Simulation summary

| Formula | Space group | System | Functional | Remark | Result |
|---|---|---|---|---|---|
| ScAl5As5Se | P1 | - | r²SCAN | - | electronic density of states near the Fermi level (within about 0.4 eV) 0.158 states/eV per atom; shear modulus (VRH average) 54.14 GPa; E_Hill 134.7 GPa; largest normal-mode wavenumber at the simulation cell's Brillouin-zone center 345.2 cm-1; mixing energy relative to Sc6As5Se and Al6As5Se in the C2/m structure 39.43 meV atom⁻¹; VRH Poisson's ratio 0.244 |
| ZrSnS4 | Pmn21 | 2D form, 2 layers | rev-vdW-DF2 | - | E_vac − E_VBM 6.7 eV |
| Li2SrAsH | Cmcm | - | LDA (VWN) | - | hole eff. mass (directional harmonic avg.) 0.383 mₑ |
| MgIr4Zn2Ga | P4/mmm | lead-for-gallium substitution, 1 in 4 | r²SCAN | - | electronic density of states near the Fermi level (within about 0.4 eV) 0.443 states/eV per atom |
| (100)-oriented TiTaCu surface | P4/nmm | 8.0 Å film | optB88-vdW | - | electronic density of states near the Fermi level (within about 0.2 eV) 0.981 states/eV per atom |
| TiSnPtS6 | R3 | 2D form, 2 layers | mTASK | doubtful: the cells may differ in a second way, such as a distortion that only some of them made, so their differences needn't come from the stated change | E_vac − E_VBM 6.8 eV |
| (010)-oriented Tl2Cu2HfS4 surface | C2/m | 3.7 Å film | HSE | - | computed electronic band gap 1.6 eV |
| Mg2Mo3O8 | P63mc | Zr substituting for Mg (4-fold site), 1 in 4 | r²SCAN | doubtful: this method may have relaxed the cell to another structure than the given one | a 5.866 angstrom; lattice parameter c 9.987 angstrom; average distance from the impurity site to the 4 nearest atoms 2.080 angstrom; change in average atomic volume 0.346 % |
| NaAcPb2S4 | I-4m2 | - | GGA-PBEsol | - | hole eff. mass (directional harmonic avg.) 0.321 mₑ |
| (100)-oriented Cs2MgBr4 surface | I4/mmm | 5.4 Å film | LDA | - | E_vac − E_VBM 5.9 eV |
| Li6AsSb | P-6m2 | - | mBEEF | - | m_e* 0.31 mₑ |
| GaAlS2Se | Cm | - | r²SCAN | - | hole eff. mass (directional harmonic avg.) 1.051 mₑ |
| Hf2Ru | P4/mmm | (110) surface, 6.8 Å film | PET-MAD-S 1.6 (machine-learned potential) | - | surface energy per unit area 2.2 J/m^2 |
| In2Ga3PAs4 | Imm2 | (100) surface, 8.2 Å film | HSEsol | - | computed minimum direct energy gap 1.608 eV |
| LaIn6 | P4/nbm | - | MACE-MPA-0 (machine-learned potential) | - | shear modulus (VRH average) 12.22 GPa; E_Hill 33.69 GPa; elastic stiffness c11 67.08 GPa; elastic stiffness c12 31.34 GPa; elastic stiffness c13 35.47 GPa; elastic stiffness c33 80.98 GPa |
| Ni2AuGa | - | (100) film, about 9 Å thick (on the ordered crystal's own axes) | r²SCAN | - | electronic density of states near the Fermi level (within about 0.2 eV) 0.583 states/eV per atom |
| TiAu8 | I4/mmm | - | PET-OMat-S (machine-learned potential) | - | shear modulus (VRH average) 17.32 GPa; E_Hill 49.79 GPa; elastic stiffness c11 149.2 GPa; elastic stiffness c12 117.0 GPa; elastic stiffness c13 127.1 GPa; elastic stiffness c33 145.4 GPa |
| BaZnAl3 | - | slab model of the (100) surface, about 13 Å thick, with Mg for the outermost Zn | HISS | - | computed electronic band gap 0.0 eV |
| (001)-oriented Pd6NiIn5 surface | Immm | 6.5 Å film | r²SCAN | - | electronic density of states near the Fermi level (within about 0.2 eV) 0.461 states/eV per atom |
| La3Ni3Ge2 | Cmcm | (001) surface, 7.9 Å film | optB88-vdW | - | electronic density of states near the Fermi level (within about 0.2 eV) 0.963 states/eV per atom |
| Au5Cu | P4/mmm | - | GGA-PBEsol | - | electronic density of states near the Fermi level (within about 0.2 eV) 0.269 states/eV per atom |
| KAuSe | Cmcm | (010) surface, 8.1 Å film | GGA-PBEsol | - | E_vac − E_VBM 4.5 eV |
| ordered Cd0.25Zn0.75S0.75Se0.25 | Pma2 | neutral zinc monovacancy (next to 2 S and 2 Se), 32-atom cell | HSE12s | - | computed widest band gap in the vicinity of the Fermi level 2.124 eV; computed HOMO-LUMO gap 0.000 eV; maximum site-projected spin moment 0.386 Bohr magnetons |
| MoIrAl | - | slab model of the (001) surface, about 11 Å thick ({10-10} on the underlying hexagonal axes), with Cu for the outermost Al | HISS | - | work function Φ 5.4 eV |
| Nb6CN5 | P-6m2 | oxygen-for-nitrogen substitution (site 2 of 3), 1 in 20 | HSE | - | energy of substitution -1.5 eV |
| cation-ordered rock salt lithium orthoniobate | - | iron-for-niobium substitution, 1 in 4 | PBEsol+SOC | - | net spin magnetic moment per cell 2.998 Bohr magnetons; maximum site-projected spin moment 2.186 Bohr magnetons; magnitude of the largest atomic orbital magnetic moment 0.007 Bohr magnetons |
| (100)-oriented CoTi2Si2 surface | P4/mbm | 11.8 Å film | HSEsol | doubtful: it includes the strain energy of another functional's geometry | surface energy per unit area 2.7 J/m^2 |
| Rb2CdSn | Cmcm | neutral tin monovacancy, 32-atom cell | r²SCAN | - | average displacement of first-nearest-neighbor atoms away from the defect site -0.119 angstrom; maximum change in position of a host atom 0.193 angstrom |
| HgGaAlS3Se | P1 | neutral gallium monovacancy, 35-atom cell | GGA-PBEsol | - | computed widest band gap in the vicinity of the Fermi level 0.947 eV; computed HOMO-LUMO gap 0.151 eV |
| (010)-oriented TiMo6 surface | Fmmm | 11.1 Å film | N12 | - | work function Φ 4.2 eV |
| SmRh | Pm-3m | - | LDA | - | computed electronic band gap 0.0 eV |
| TiGeTe6 | C2/m | - | r2SCAN+D3(BJ) | - | E_f -0.3 eV atom⁻¹ |